Computed values

We ran DFT-r2SCAN on orthorhombic MoBAs (Pmma, No. 51) and found that its V/N is 13.9 A^3/atom.

We ran DFT-r2SCAN on Ba4Zr4O11 (P4/mmm) and found that its V/N is 15.7 A^3/atom.

We ran r²SCAN+rVV10 on monoclinic GaInZnO₄ (P2/m, No. 10) and found that its V/N is 11.6 A^3/atom.

When hexagonal Pd₃Ni₃Hf₂ (P6₃/mmc, No. 194) is calculated with DFT-r2SCAN, the V/N is 14.3 A^3/atom.